{"formula": "TlInAl₂Po₄", "sg": "P4/mcc", "xc": "rSCAN", "remark": "doubtful: it includes the strain energy of another functional's geometry", "energy relative to the I422 order [meV/atom]": -0.630}
{"formula": "ordered Rb₀.₅K₀.₅P₃", "sg": "P4/nbm", "xc": "DFT (LDA)", "remark": "doubtful: it includes the strain energy of another functional's geometry", "energy relative to the I422 order [meV/atom]": -2.838}